Compound; Symmetry; System; Method; Result
(11-20) CuHfNS surface; R-3m, rhombohedral; d_slab = 5.4 Å; r2SCAN+D3(BJ)-ATM; surface energy 1.48 J/m2
Sr2AgPdNi4Au4; C2, monoclinic; -; MACE-MPA-0 (machine-learned potential); bulk modulus 86 GPa
VMoC; P3m1, trigonal; -; DFT (PBEsol); "elastic constant C33 476.4 GPa; elastic constant C44 122.7 GPa; Poisson's ratio (Hill average) 0.252"
HfZrO; P3m1, trigonal; -; DFT (PBEsol); "elastic constant C33 310.9 GPa; elastic constant C44 105.4 GPa; Poisson's ratio (Hill average) 0.267; longitudinal speed of sound in a polycrystal 5.540 km/s; transverse speed of sound in a polycrystal 3.122 km/s; elastic Debye temperature 416.0 K"